Simulation summary

phosphorus ingress at the (110) face of molybdenum, phosphorus coverage 1.8 nm⁻², from the most favorable site on the surface to the most favorable one at most 2.15 Å beneath it by RPBE + harmonic transition-state theory on rescaled rev-vdW-DF2 geometries and vibrations (remark: not checked against measurements; the saddle leads to a state with a displaced host atom) -> decadic logarithm of the 200 °C rate coefficient in s⁻¹ -55.3, decadic logarithm of the 300 °C rate coefficient in s⁻¹ -43.5, decadic logarithm of the 400 °C rate coefficient in s⁻¹ -35.2
in-diffusion of C at Si/Ti-terminated C54-TiSi2(131), a < b < c setting, C coverage 1.4 nm⁻², inward, lowest-energy surface site → lowest-energy site ≤ 2.15 Å deep by RPBE + harmonic transition-state theory on rescaled rev-vdW-DF2 geometries and vibrations (remark: not checked against measurements; the highest saddle may be that of a move along the surface; rough, as the saddle is mainly a motion of other atoms; the saddle leads to a state with a displaced host atom) -> decadic logarithm of the 200 °C rate coefficient in s⁻¹ 6.2, decadic logarithm of the 300 °C rate coefficient in s⁻¹ 7.4, decadic logarithm of the 400 °C rate coefficient in s⁻¹ 8.2
outward H diffusion at the Si-terminated h-MoSi2(10-11) surface, 9.8 H atoms per nm² adsorbed (7 per cell), weakest-bound atom only, from its most stable site no deeper than 2.15 Å to the most stable adsorption site, remaining H left on the surface, over-the-barrier only by RPBE + harmonic transition-state theory on rescaled rev-vdW-DF2 geometries and vibrations (remark: not checked against measurements) -> decadic logarithm of the 200 °C rate coefficient in s⁻¹ 11.6, decadic logarithm of the 300 °C rate coefficient in s⁻¹ 11.9, decadic logarithm of the 400 °C rate coefficient in s⁻¹ 12.1
outward diffusion of F at the Si-terminated IrSi(011) surface, axes b < a < c, 1.3 F atoms/nm², from its most stable site 2.15 to 4.3 Å deep to that up to 2.15 Å deep by RPBE + harmonic transition-state theory on rescaled rev-vdW-DF2 geometries and vibrations (remark: not checked against measurements; a whole plane shifted sideways, so it may depend on the slab's size) -> decadic logarithm of the 200 °C rate coefficient in s⁻¹ 8.4, decadic logarithm of the 300 °C rate coefficient in s⁻¹ 9.2, decadic logarithm of the 400 °C rate coefficient in s⁻¹ 9.8
H out-diffusion at the Al-terminated (110) face of γ-TiAl, indices of the four-atom cell, 1.5 H atoms/nm², from its most stable site 2.15 to 5 Å deep to that up to 2.15 Å deep, no tunneling by RPBE + harmonic transition-state theory on rescaled rev-vdW-DF2 geometries and vibrations (remark: not checked against measurements) -> decadic logarithm of the 200 °C rate coefficient in s⁻¹ 6.6, decadic logarithm of the 300 °C rate coefficient in s⁻¹ 7.7, decadic logarithm of the 400 °C rate coefficient in s⁻¹ 8.5
outward migration of B at the Si-terminated (011) surface of MnP-type RhSi, cell convention b < a < c, B, 1.3 nm⁻², most stable site with depth d ≤ 2.15 Å → most stable site on the surface by rev-vdW-DF2 + harmonic transition-state theory (remark: not checked against measurements; metastable, as a structure with a displaced host atom lies lower) -> decadic logarithm of the 200 °C rate coefficient in s⁻¹ 5.4, decadic logarithm of the 300 °C rate coefficient in s⁻¹ 6.7, decadic logarithm of the 400 °C rate coefficient in s⁻¹ 7.6
O in-diffusion at Co/Si-terminated CoSi2(110), most weakly bound atom of a 9.9 atoms/nm² O adlayer (8 per cell), the rest remaining adsorbed, from its most stable subsurface site within 2.15 Å of the surface to its most stable site at a depth of 2.15–4.3 Å by rev-vdW-DF2 + harmonic transition-state theory (remark: not checked against measurements; metastable, as a structure with a displaced host atom lies lower) -> decadic logarithm of the 200 °C rate coefficient in s⁻¹ -8.5, decadic logarithm of the 300 °C rate coefficient in s⁻¹ -4.8, decadic logarithm of the 400 °C rate coefficient in s⁻¹ -2.1
phosphosilicate glass with one P to eight Si (modelled as Si32P4O74), reaction P=O + HCl → P(Cl)-OH of one molecule with one P=O bond, at one 1.45 Å bond picked as typical, with the attacked P bonded to O at 1.45, O at 1.57, O at 1.58 and O at 1.58 Å, and the double bond's O to 1 P by transition-state theory on r2SCAN+rVV10 (remark: not checked against measurements; the glass is a bond-switching model; may be several orders of magnitude too high; no tunnelling or back reaction) -> log10 of the first-order rate constant in s⁻¹ at 25 °C for a molecule adjacent to the bond -17.0, log10(r/s⁻¹) for the per-bond rate r at 25 °C and an equilibrium gas pressure of 1 bar -21.2